With r2SCAN meta-GGA, we obtain for a Ga atom (bonded to 4 O; 3.21 Å from the defect) at an O vacancy holding two H (charge +2; as one H on metal and a hydroxyl; the missing O was bonded to 2 Ga and 1 Zn; nearest metals Ga at 1.8 Å, Zn at 2.2 Å, Ga at 2.9 Å, Zn at 3.1 Å and Ga at 3.2 Å) in amorphous Ga-Zn oxide (Ga:Zn = 1:1) (remark: not checked against measurements; a learned potential made the glass; without the cell's charged background, about 0.2 eV higher per unit of positive charge; with the core hole its sign may differ) an initial-state Ga 1s core-level binding energy shift relative to the Ga average in the defect-free film of 0.03 eV and a ΔEB(Ga 1s, initial state) with respect to the same site in the defect-free cell of 0.04 eV.
With RPBE//r2SCAN+rVV10, we obtain for the etch step (*N)2SiF2 + HF(g) + HF(g) → (*N)SiF3 + *NH + HF(g) (HF breaking the Si-N back bond, with a second HF as the proton's relay; once the site has reacted with 1 HF) on a-Si3N4 surface at coverages of 4.3 nm⁻² for NH2 and 4.3 nm⁻² for NH (central Si with r(Si–F) = 1.59, 1.60 Å and r(Si–N) = 1.71, 1.73 Å before reaction, scissile bond 1.71 Å, A_cell = 1.16 nm²) (remark: not checked against measurements; a proton is already shared or passed in the adsorbed state; one patch of a glass that a learned potential made; one site of one small amorphous model; the surface is metastable, as it has a lower form) a total adsorption energy of the two co-adsorbed reactants (negative for exothermic adsorption) of -0.86 eV.
Calculations on an In atom (with a share of the trapped electrons; neighbours O at 2.15, 2.16, 2.22 and 2.22 Å; nearest metal In at 2.73 Å; 2.15 Å from the defect) at an O vacancy holding one H (charge -1; as H on metal; the missing O was bonded to 3 In and 1 Ga; nearest metals In at 2.0 Å, Ga at 2.1 Å, In at 2.2 Å, In at 2.2 Å and Zn at 3.3 Å) in amorphous indium gallium zinc oxide with an atomic ratio of In:Ga:Zn = 3:1:2 with r2SCAN meta-GGA (remark: not checked against measurements; a learned potential made the glass; it may ionize in a larger cell; metals trap two of the electrons, and in HSE06 such forms are almost never as stable as charge +1; without the cell's charged background, about 0.2 eV higher per unit of positive charge; with the core hole its sign may differ) yield an initial-state In 1s core-level binding energy shift relative to the In average in the defect-free film of 0.14 eV and a ΔEB(In 1s, initial state) with respect to the same site in the defect-free cell of -0.11 eV.
With DD-PBE0 on HSE06 geometries, we obtain for a Pt_Ti center in antiferrodistortive SrTiO3 (charge -1, spin 1/2, about C1 symmetry, nucleus: Pt with 6 O at 2.00 to 2.17 Å, part of the defect and with the most spin) (remark: some of the distortion may be the host's own) an integrated spin magnetization in the atom's Voronoi volume of 0.587 electrons.
Calculations on an In atom (with a share of the trapped electrons; neighbours O at 2.14, 2.20, 2.23 and 2.23 Å; nearest metal Zn at 2.58 Å; 1.97 Å from the defect) at an O vacancy with one H 3.0 Å away (charge -1; as H on metal; the missing O was bonded to 1 In, 1 Ga and 1 Zn; the metals nearest to the vacant site are Zn at 1.6 Å, In at 2.0 Å, Ga at 2.5 Å, Zn at 3.1 Å and Zn at 3.5 Å) in a-InGaZnO4 (cooling rate 270 K/ps) with HSE06 ΔSCF on r2SCAN geometries (remark: not checked against measurements; a learned potential made the glass; it may ionize in a larger cell; metals trap two of the electrons, and in HSE06 such forms are almost never as stable as charge +1; includes a lasting rearrangement of the glass; without the cell's charged background, about 0.2 eV higher per unit of positive charge) yield an In 3d core-level binding energy shift relative to the In average in the defect-free film of -0.83 eV.
With HSE06-D3//r2SCAN+rVV10, we obtain for F2* on bixbyite In2O3(111) fluorinated with 3.4 bridging F per nm² (coverage 0.56 per nm², reacted: split into 2 × F (on In), 1 F-F bond opened) (remark: not checked against measurements; other products may be lower) a reaction energy for chemisorption from the gas, with reaction at the surface (negative = exothermic) of -3.14 eV.
Calculations on a free-standing 0.94 nm diameter [100] nanowire of Al3Zr intermetallic (I4/mmm, #139) (D0₂₃ structure, repeat unit Al12Zr4 (16 atoms), 300 K, transport along the nanowire axis) with RPBE on rescaled r2SCAN geometries (remark: not checked against measurements; its moments gain little, and may vanish with more k-points) yield a ballistic conductance Gb of 5.37 G₀, a ballistic conductance per unit cross-sectional area of 0.591 ×10¹⁵ S/m², a ratio of ballistic conductance per cross-sectional area to that of the bulk of 1.38, a bulk-normalized conductivity (CRTA, same τ as bulk) of 0.605 and a G↑/(G↑ + G↓) in the ballistic limit (↑ = majority spin) of 65 %.
With transition-state theory with Eckart tunneling on r2SCAN-D4//ωB97X-D3(BJ), we obtain for the gas-phase ligand exchange Ti(CH3)Br3 + Al(CH3)3 → Ti(CH3)2Br2 + Al(CH3)2Br (remark: not checked against measurements; a lower saddle may exist; overstated, as the saddle lies below the reactants) a log10 k_HPL at 100 °C (k in cm³/molecule/s) of -17.2, a log10 k_HPL at 200 °C (k in cm³/molecule/s) of -16.8, a log10 k_HPL at 300 °C (k in cm³/molecule/s) of -16.4 and a log10 k_HPL at 400 °C (k in cm³/molecule/s) of -16.2.
With r2SCAN+rVV10//rev-vdW-DF2, we obtain for the dissociation of adsorbed Ni(CO)4 into adsorbed Ni(CO)3 and CO on the Ni/Si-terminated NiSi(111) surface bearing 5.2 Cl atoms per nm² (lateral cell area: 1.16 nm²) (remark: the same calculation in rev-vdW-DF2 missed its lab check on clean surfaces' barriers; an adsorbed state may be short-lived; the barrier may be far too high, as the path may not begin at the reactant's lowest pose; the layer rearranges into a higher form than its reference, and a lower one may exist; the search may have missed a lower arrangement of the layer; the barrier may be far too high, as the top wasn't joined to the reactant; no saddle, as the path falls straight to the products) a peak energy of the proposed reaction pathway with respect to the adsorbed reactant of 0.87 eV.
With HSE06 hybrid DFT, we obtain for V_O + Cl near the interface of a-HfO2 on a-SiO2 (within non-crystalline HfO2, 2.7 Å from interface no. 1) (remark: one site in one model; includes a wider rearrangement of the stack; a lower structure may be missing; not checked against measurements) a dissociation energy for release of a free Cl atom, defect charge q = +2 in both initial and final states of -0.34 eV, a binding energy Eb referenced to an isolated Cl atom, positive for a bound state, for the Fermi level at the valence band maximum of amorphous HfO2 of 0.70 eV and an E_bind of Cl (isolated-atom reference, positive = stable against loss of the atom), EF at mid-gap of amorphous HfO2 of 1.91 eV.
With DLPNO-CCSD(T)/CBS//B3LYP-D4 plus ωB97M-V/SMD solvation, we obtain for the aqueous Al-N bond-breaking reaction between HF and the [Al(OH)3-NH2]⁻ cluster model of AlN in caustic solution (3 additional explicit water molecules, 1 M etchant, pathway in which the metal first binds the incoming group) (remark: this method missed its lab check; includes the metal's uptake of water; the metal may hold too few waters) a reactant-complex free energy at 25 °C, referenced to the free reactants of -70.2 kJ mol⁻¹.
Calculations on a-In-Mg-O (In:Mg = 5:1) containing an H_i defect (mean over samples, EF = Ec, versus ½H2) with HSE06 hybrid DFT (remark: a learned potential made the glass; not checked against measurements) yield an E_form (q = +1, most stable site) of -1.45 eV and a minimum formation energy across sites in the -1 charge state, excluding non-hydride configurations at -1 of 1.12 eV.
Calculations on a shorted capacitor of wurtzite Al0.86Sc0.14N (0001) between N-ended MoN(0001) electrodes (8 cation planes thick, ordered alloy with zigzag chains of the rarer cation, NiAs-type MoN strained to fit the film, abrupt single-domain model, planes counted from the interface that the polarization points away from) with r2SCAN+rVV10 (remark: not checked against measurements; an electrode reconstructed) yield an out-of-plane polar displacement of cations relative to anions in cation layer 7 of 0.57 Å and an out-of-plane polar displacement of cations relative to anions in cation layer 8 of 0.62 Å.
With r2SCAN meta-GGA, we obtain for interstitial B (B_i) diffusion in Hf (P63/mmc, #194) (highest saddle point along the three-dimensional migration path, B with 6 Hf in its first coordination shell) a q_Bader(B) of -1.90 e and a QTAIM atomic basin volume of B of 15.5 Å^3.
With DD-PBE0 on HSE06 geometries, we obtain for a Bi_Si center in diamond cubic Si (Fd-3m, #227) (charge state 0, total spin 1/2, approximate point group Td (-43m)) (remark: the cell is far too small for this state) a total spin-up minus spin-down population of the Bi atoms of 0.01 electrons and a total spin-up minus spin-down population of the Si atoms of 0.99 electrons.
Calculations on the aqueous conversion of [MnBr(H2O)5]⁺ (octahedral, sextet) to [MnBr(H2O)6]⁺ (pentagonal bipyramidal, sextet) (balanced by liquid water) with r2SCAN-D4/SMD//B3LYP-D4 with no outer waters (remark: not checked against measurements) yield a standard Gibbs energy difference (products − reactants) at 25 °C of 29.3 kJ mol⁻¹.